At the PBE level, a bismuth-for-calcium substitution in ordered Sr0.5Ca0.5F2 (space group P4/mmm) (1/4 substitution) shows a substitution energy E_sub of 7.00 eV.
According to LDA, an aluminum-for-zinc substitution (site 2 of 4) in ordered Mg0.375Zn0.625O (space group Cm) (1/10 substitution) (remark: doubtful: it includes the strain energy of another functional's geometry) has a substitution energy E_sub of -2.41 eV.